gaseous MoSCl2, name: dichlorosulfidomolybdenum | ωB97M-V//ωB97X-D3(BJ) | Mo 4d share of the orbital emptied by vertical ionization 69 % | Cl 3p share of the orbital emptied by vertical ionization 28 % | root-mean-square radius of the orbital emptied by vertical ionization 1.6 Å